formula, symmetry, theory, result, experiment
RhBiSe, Pbca, r2SCAN+rVV10, density 10.12 g/cm^3; energy relative to the most stable decomposition products 17 meV/atom; E_coh 4.17 eV per atom, "RhBiSe (pyrite type, P213): density = 10.47 g/cm³ (298 K, ordered, X-ray density)"
AlSi2C4P, I-42m, DD-r2SCANH, difference between the lowest direct and fundamental band gaps (E_dir − Eg) in DD-r2SCANH 0.00 eV, -
ZnAlPSe, R3m, r2SCAN+rVV10, magnetic moment 0.00 μ_B/atom, -
CaNiCuP2, I-4m2, PBEsol, electron-phonon resistivity at 300 K 12.2 μΩ cm, -